NiPt3 (P4/nmm) by DFT-PBEsol (remark: doubtful: the differences between the cells may be largely numerical noise or rounding) → magnetocrystalline anisotropy (positive for an easy axis) 0.016 meV/atom, magnetocrystalline anisotropy per volume (positive for an easy axis) 0.184 MJ/m³
FePt$_4$Zn (#123), -3% isotropic strain within the (001) plane by DFT-PBEsol (remark: doubtful) → magnetocrystalline anisotropy (positive for an easy axis) 0.773 meV/atom, magnetocrystalline anisotropy per volume (positive for an easy axis) 8.987 MJ/m³
CoPd3 (R-3m), at 10 GPa by DFT (LDA) (remark: doubtful: differences from other cells or methods may come from unequal k-meshes, smearings or other settings) → magnetocrystalline anisotropy (positive for an easy axis) 0.153 meV/atom, magnetocrystalline anisotropy per volume (positive for an easy axis) 1.913 MJ/m³; vs lab value: Co0.25Pd0.75 (alloy, Fm-3m): magnetic anisotropy constant 0.07 MJ/m³ (perpendicular film anisotropy Ku = MsHk/2, 50 nm sputtered film on MgO seed, nominal composition, approximate)
Tl$_2$LiMnH$_6$ (#164), with the lattice vectors of Cs$_2$LiMnH$_6$ by DFT (LDA) (remark: doubtful) → magnetocrystalline anisotropy (positive for an easy axis) -0.106 meV/atom, magnetocrystalline anisotropy per volume (positive for an easy axis) -1.147 MJ/m³
CrCu$_5$ (#65), with the lattice vectors of CrNi$_5$ by DFT-PBEsol (remark: doubtful) → magnetocrystalline anisotropy (positive for an easy axis) -0.013 meV/atom, magnetocrystalline anisotropy per volume (positive for an easy axis) -0.200 MJ/m³
FePt$_2$Zn (#123), -1.2% isotropic strain within the (001) plane by DFT (LDA) (remark: doubtful) → magnetocrystalline anisotropy (positive for an easy axis) 0.333 meV/atom, magnetocrystalline anisotropy per volume (positive for an easy axis) 4.048 MJ/m³
CoPdNi (#44), -1.6% isotropic strain within the (001) plane by DFT-PBEsol (remark: doubtful: differences from other cells or methods may come from unequal k-meshes, smearings or other settings) → magnetocrystalline anisotropy (positive for an easy axis) -0.016 meV/atom, magnetocrystalline anisotropy per volume (positive for an easy axis) -0.223 MJ/m³
TaIrCo$_4$ (#216), +0.75% isotropic strain within the (001) plane by DFT (LDA) (remark: doubtful) → magnetocrystalline anisotropy (positive for an easy axis) 0.024 meV/atom, magnetocrystalline anisotropy per volume (positive for an easy axis) 0.338 MJ/m³, orbital moment of the most magnetic element 0.041 μB, energy relative to the unstrained cell 1.868 meV/atom, mean in-plane stress, positive in tension 3.446 GPa